Calculated properties

When VAuO4 (P-1) is calculated with r2SCAN+U, the calculated E_g (direct) is 1.52 eV.
When TbLiCs2Cl6 (Fm-3m) is calculated with HSE06 hybrid DFT (remark: 4f levels left out), the calculated E_g (direct) is 6.39 eV.